Computed values

HSE06 run on Ag2LiSO4F (P-42m, tetragonal) finished: formation energy from the elements = -1.33 eV atom⁻¹
SCAN+rVV10 run on Hf2NbSb (P4/mmm) finished: formation energy from the elements = -0.40 eV atom⁻¹
OFR2 run on Al2Mg6Sr (P4/mmm, tetragonal) finished: formation energy from the elements = -0.09 eV atom⁻¹
PBEsol run on Al2PtCa (R3m, rhombohedral) finished: formation energy from the elements = -0.76 eV atom⁻¹
r²SCAN run on Al3CuNiRu (Amm2, orthorhombic) finished: formation energy from the elements = -0.39 eV atom⁻¹
PBEsol run on GaCdRbBr6 (P312, trigonal) finished: formation energy from the elements = -1.15 eV atom⁻¹
r²SCAN run on Cd3Zn3Se2Te4 (P3m1, trigonal) finished: formation energy from the elements = -0.58 eV atom⁻¹
PBEsol run on BaRbAs (P63/mmc, hexagonal) finished: formation energy from the elements = -0.77 eV atom⁻¹
PET-OMAD-S (machine-learned potential) run on CdPb3S2Se2 (R3m, rhombohedral) finished: formation energy from the elements = -0.52 eV atom⁻¹
LAK run on Mg3InN (Pm-3m) finished: formation energy from the elements = -0.36 eV atom⁻¹
optB86b-vdW run on NiNbGe (I4/mmm, tetragonal) finished: formation energy from the elements = -0.46 eV atom⁻¹
r²SCAN run on In3AlP2AsSb (P1, triclinic) finished: formation energy from the elements = -0.38 eV atom⁻¹
LDA run on ordered Sc2In0.5Al0.5 (P-6m2, hexagonal) finished: formation energy from the elements = -0.40 eV atom⁻¹
MACE-MPA-0 (machine-learned potential) run on NiCaGe (P4/nmm, tetragonal) finished: formation energy from the elements = -0.55 eV atom⁻¹
SevenNet-l3i5 (machine-learned potential) run on AlCd4 (Immm, orthorhombic) (remark: doubtful: it relaxed to a cell whose proportions differ from the given one's by over 8%) finished: formation energy from the elements = 0.07 eV atom⁻¹
vdW-DF3-opt2 run on BiIn2NaI6 (R3, rhombohedral) finished: formation energy from the elements = -0.87 eV atom⁻¹